compound & case & method & remark & enthalpy at 298 K with respect to the infinitely separated reactants [kJ mol⁻¹] \\
\hline
product complex of the gas-phase protolysis Pt(CH3)3Cp + N2H4 → Pt(NH2NH)(CH3)3 + CpH & S = 0 & ωB97M-V//ωB97X-D3(BJ) & not checked against measurements & 65.8 \\
product complex of the gas-phase protolysis Ti(N(CH3)2)4 + CH3CH(CH3)OH → Ti(CH3CH(CH3)O)(N(CH3)2)3 + HN(CH3)2 & S = 0 & PBE0-D3(BJ)//ωB97X-D3(BJ) & not checked against measurements & -99.1 \\
reactant complex of the gas-phase abstraction Ni(tmeda)Cl2 + F → Ni(CH3N(CH3)CH2CHN(CH3)CH3)Cl2 + HF & doublet; tmeda: tetramethylethylenediamine & ωB97M-V//ωB97X-D3(BJ) & not checked against measurements; spin-contaminated & -183.1 \\
the reactant complex of the gas-phase protolysis Ta(CH3)(OH)2Cl2 + H2O → Ta(OH)3Cl2 + CH4 & singlet & r²SCAN-D4//ωB97X-D3(BJ) & not checked against measurements & -48.7 \\
pre-reaction complex of the gas-phase protolysis Sn(NH2)3Cl + NH3 → Sn(NH2)4 + HCl & S = 0 & PW6B95-D3(BJ)//ωB97X-D3(BJ) & not checked against measurements & -24.2 \\
product complex of the gas-phase silylation Cu(iPr-amd) + SiHCl3 → Cu(SiCl3) + HiPr-amd & singlet; HiPr-amd: N,N'-diisopropylacetamidine, iPr-amd: N,N'-diisopropylacetamidinate & ωB97M-V//ωB97X-D3(BJ) & not checked against measurements & -204.4 \\
reactant complex of the gas-phase abstraction Pt(CH3)3Cp + NH2 → Pt(CH2)(CH3)2Cp + NH3 & S = 1/2 & PW6B95-D3(BJ)//ωB97X-D3(BJ) & not checked against measurements & -8.9 \\
reactant complex of the gas-phase ligand exchange SiH(CH3)2(N(CH3)2) + Al(CH3)3 → Si(CH3)3(N(CH3)2) + AlH(CH3)2 & S = 0 & r²SCAN-D4//ωB97X-D3(BJ) & not checked against measurements & -97.6 \\
pre-reaction complex of the gas-phase protolysis Sn(OH)2Cl2 + H2O → Sn(OH)3Cl + HCl & S = 0 & ωB97M-V//ωB97X-D3(BJ) & not checked against measurements & -55.3 \\
the reactant complex of the gas-phase protolysis Sn(CH3)2F2 + HF → Sn(CH3)F3 + CH4 & singlet & ωB97M-V//ωB97X-D3(BJ) & not checked against measurements & -38.8 \\
reactant complex for gas-phase oxidative addition of HF to Ru(CO)4 to give RuHF(CO)4 & S = 0 & ωB97M-V//ωB97X-D3(BJ) & not checked against measurements & -26.9 \\
the reactant complex of the gas-phase oxidative addition Cu(hfac) + CH3OH → CuH(CH3O)(hfac) & singlet; hfac: hexafluoroacetylacetonate & PW6B95-D3(BJ)//ωB97X-D3(BJ) & not checked against measurements & -86.0 \\
reactant adduct in the vapor-phase ligand-exchange step Ti(CH3)2I2 + Al(CH3)3 → Ti(CH3)3I + Al(CH3)2I & S = 0 & ωB97M-V//ωB97X-D3(BJ) & not checked against measurements & -27.6 \\
product complex of the gas-phase silylation Sc(Me-amd)Cp2 + SiH4 → Sc(SiH3)Cp2 + HMe-amd & singlet; HMe-amd: N,N'-dimethylacetamidine, Me-amd: N,N'-dimethylacetamidinate & PW6B95-D3(BJ)//ωB97X-D3(BJ) & not checked against measurements & 49.2 \\
product-side complex in the gas-phase protolytic ligand exchange Hf(CH3O)4 + HBr → Hf(CH3O)3Br + CH3OH & S = 0 & PBE0-D3(BJ)//ωB97X-D3(BJ) & not checked against measurements & -97.8 \\
reactant adduct in the vapor-phase ligand-exchange step Hf(CH3)3I + Al(CH3)3 → Hf(CH3)4 + Al(CH3)2I & S = 0 & r²SCAN-D4//ωB97X-D3(BJ) & not checked against measurements & -68.3 \\
reactant complex of the gas-phase protolysis Pt(MeCp)(CH3)(OH)2 + H2O → Pt(MeCp)(OH)3 + CH4 & S = 0 & PBE0-D3(BJ)//ωB97X-D3(BJ) & not checked against measurements & -46.0 \\
reactant complex of the gas-phase protolysis Ti(N(CH3)2)3Cp + CH3OH → Ti(N(CH3)2)2(CH3O)Cp + HN(CH3)2 & S = 0 & PW6B95-D3(BJ)//ωB97X-D3(BJ) & not checked against measurements & -28.7 \\
gas-phase NiCl2 + SiF2 → Ni(SiClF2)Cl insertion intermediate & triplet, both the breaking and the forming bonds present & PBE0-D3(BJ)//ωB97X-D3(BJ) & not checked against measurements & -113.3 \\
the reactant complex of the gas-phase addition Mo((CH3)3CN)2Cl2 + CH3OH → Mo((CH3)3CNH)((CH3)3CN)(CH3O)Cl2 & singlet & r²SCAN-D4//ωB97X-D3(BJ) & not checked against measurements & -46.2 \\
reactant complex of the gas-phase protolysis Ni(Me-amd)2 + N2H4 → Ni(Me-amd)(NH2NH) + HMe-amd & singlet; HMe-amd: N,N'-dimethylacetamidine, Me-amd: N,N'-dimethylacetamidinate & PBE0-D3(BJ)//ωB97X-D3(BJ) & not checked against measurements & -39.0 \\
product complex for the gas-phase ligand-exchange reaction Ga(C2H5)F2 + Zn(C2H5)2 → Ga(C2H5)2F + Zn(C2H5)F & S = 0 & ωB97M-V//ωB97X-D3(BJ) & not checked against measurements & -169.1 \\
reactant complex of the gas-phase oxidative addition Ru(CH3)Cp(CO) + CH3OH → RuH(CH3O)(CH3)Cp(CO) & S = 0 & PBE0-D3(BJ)//ωB97X-D3(BJ) & not checked against measurements & -72.4 \\
reactant adduct in the vapor-phase ligand-exchange step WH(O)Cl3 + BH3 → WH2(O)Cl2 + BH2Cl & S = 0 & r²SCAN-D4//ωB97X-D3(BJ) & not checked against measurements & -94.7 \\
intermediate of the gas-phase protolysis Rh(hfac)(CO)2 + (CH3)2NNH2 → Rh(CH3N(CH3)NH)(CO)2 + Hhfac & singlet, whose only reacting bonds are the old H-N and the new Rh-N; Hhfac: hexafluoroacetylacetone (enol), hfac: hexafluoroacetylacetonate & PBE0-D3(BJ)//ωB97X-D3(BJ) & not checked against measurements & 0.9 \\
reactant complex of the gas-phase protolysis Hf(N(CH3)2)3Cp + HCOOH → Hf(N(CH3)2)2(HCOO)Cp + HN(CH3)2 & S = 0 & r²SCAN-D4//ωB97X-D3(BJ) & not checked against measurements & -58.6 \\
the reactant complex of the gas-phase ligand exchange TiH2Cl2 + AlH3 → TiH3Cl + AlH2Cl & singlet & ωB97M-V//ωB97X-D3(BJ) & not checked against measurements & -147.1 \\
pre-reactive complex of (CH3)3CNH2 and Cu(acac)2 on the gas-phase protolysis path eliminating acacH to give Cu((CH3)3CNH)(acac) & doublet; Hacac: acetylacetone (enol), acac: acetylacetonate & ωB97M-V//ωB97X-D3(BJ) & not checked against measurements & -55.5 \\
reactant complex of the gas-phase abstraction Rh(Me-amd)(CO)2 + O → Rh(CH3NC(CH2)NCH3)(CO)2 + OH & triplet; Me-amd: N,N'-dimethylacetamidinate & PBE0-D3(BJ)//ωB97X-D3(BJ) & not checked against measurements & -97.7 \\
pre-reactive complex in the gas-phase reaction of RuF5 with (CH3)3CNH2 forming Ru((CH3)3CNH)F4 and HF & multiplicity = 4 & r²SCAN-D4//ωB97X-D3(BJ) & not checked against measurements & -239.8 \\
product-side complex in the gas-phase protolytic ligand exchange RhF5I + HI → RhF4I2 + HF & S = 1/2 & PW6B95-D3(BJ)//ωB97X-D3(BJ) & not checked against measurements; spin-contaminated; a ground state's spin is unsure & -224.8 \\
product complex for the gas-phase ligand-exchange reaction RuF5 + Al(CH3)2Cl → RuClF4 + Al(CH3)2F & multiplicity = 4 & PBE0-D3(BJ)//ωB97X-D3(BJ) & not checked against measurements & -213.1 \\